Q: What does WC give for ordered Cd₀.₂₅Hg₀.₇₅Te (space group P4̄m2) (remark: without LO-TO splitting)?
A: The highest phonon wavenumber at q = 0 (without LO–TO splitting) is 160 1/cm.

Q: What does PBEsol give for Sn₃PbTe₃Se (space group Amm2) (remark: without LO-TO splitting)?
A: The highest phonon wavenumber at q = 0 (without LO–TO splitting) is 127 1/cm.

Q: What does r2SCAN give for BaY₂Se₃ (barium yttrium selenide) (space group P3̄m1) (on the lattice of BaLa2Se3) (remark: without LO-TO splitting)?
A: The highest phonon wavenumber at q = 0 (without LO–TO splitting) is 160 1/cm.

Q: What does r2SCAN give for ordered Ba₀.₅Sr₀.₂₅Ca₀.₂₅O (space group P2/m) (remark: without LO-TO splitting)?
A: The highest phonon wavenumber at q = 0 (without LO–TO splitting) is 438 1/cm.

Task: estimate the rVV10 result for ordered Ge₀.₅Sn₀.₅SSe (space group Cm) (on the lattice of ZrSnS2Se2) (remark: without LO-TO splitting).
Answer: highest phonon wavenumber at q = 0 (without LO–TO splitting) 284 1/cm

Task: estimate the HSE12 result for the Ca-Zr-Ir compound CaZrIr₂ (space group P4/mmm) (remark: without LO-TO splitting).
Answer: highest phonon wavenumber at q = 0 (without LO–TO splitting) 271 1/cm

Task: estimate the rev-vdW-DF2 result for 2H-TaSe2 (space group P63/mmc) (-0.8% uniaxial strain along [1-100]) (remark: without LO-TO splitting).
Answer: highest phonon wavenumber at q = 0 (without LO–TO splitting) 260 1/cm

Q: What does r2SCAN give for BaMg₂O₃ (barium magnesium oxide) (space group Immm) (+0.8% biaxial strain in the (100) plane) (remark: without LO-TO splitting)?
A: The highest phonon wavenumber at q = 0 (without LO–TO splitting) is 519 1/cm.